At the r2SCAN level, neutral $\mathrm{V_{O}}$ (1-fold site) in CaNi$_{2}$P$_{2}$O$_{8}$ (space group #148) (relative to the pure elements, supercell of 52 atoms) shows an energy of formation of 4.29 eV.